DFT results

Formula, Symmetry, Case, Theory, Remark, Result
CrNb3S6, P6_322, ISPIN = 1, SCAN, doubtful: it includes the strain energy of another functional's geometry, energy relative to the ferromagnetic start 1332 meV per Cr atom
GaAl2N3, C222, at 2.5 GPa, LAK, doubtful, mean electron mass 0.34 electron masses
Mg5AgAuZn5, Pm, under biaxial strain of -1% in the (010) plane, DFT (PBEsol), -, lattice constant a 5.106 Å; lattice constant b 3.041 Å; lattice constant c 13.55 Å; density 5.943 g/cm³; mean distance to the nearest neighbour 2.751 Å; shortest distance from Zn to its first shell of neighbours 2.664 Å
1T'-TaTe2, -, -1.5% biaxial (001) strain at constant perpendicular cell length, LDA+SOC, -, density of states within about 0.2 eV of the Fermi level 0.381 states/eV per atom
ordered Sr0.5Ca0.5O, R-3m, at 2 GPa, DFT (PBE), -, lattice constant a 3.519 Å; lattice constant c 17.29 Å; density 4.290 g/cm³; mean distance to the nearest neighbour 2.468 Å; shortest distance from Sr to its first shell of neighbours 2.539 Å; longest distance from Sr to its first shell of neighbours 2.539 Å
Ba2ZrPbO6, P4/mmm, under biaxial strain of -1% in the (110) plane, PET-OMat-S (machine-learned potential), -, "energy relative to the unstrained cell 2.667 meV/atom; mean in-plane stress, positive in tension -2.759 GPa"
Pb3SnTi2O9, Pmm2, -, DFT (LDA), doubtful, hole mass (harmonic mean over directions) 0.510 m_e
Mn2PAs, Pmn21, -1.5% biaxial strain in the (001) plane, MACE-MPA-0 (machine-learned potential), -, volume 12.7 Å³ per atom
LaSb2FeO6, R3, at 7.5 GPa, HSE03, -, theoretical band gap 1.88 eV
YSc2N3, I4/mmm, -, DFT (r2SCAN), -, energy of formation -2.09 eV per atom
CuGaSiO4, Cc, under biaxial strain of -0.5% in the (001) plane, r2SCAN+D4, -, volume 11.1 Å³ per atom
AlIn2GaS6, R3, -, DFT (PBEsol), -, volume 19.6 Å³ per atom
AlBN2, P-6m2, -, rev-vdW-DF2, -, volume 12.4 Å³ per atom
ordered Ta0.5Nb0.5Co3, P4/mmm, -, SevenNet-0 (machine-learned potential), -, volume 12.1 Å³ per atom
Mn2Os2O9, Fdd2, -, PBE+U, -, volume 13.1 Å³ per atom
Ca2Hg3Si, R-3m, -, DFT (LDA), doubtful: it includes the strain energy of another functional's geometry, energy of formation -0.34 eV per atom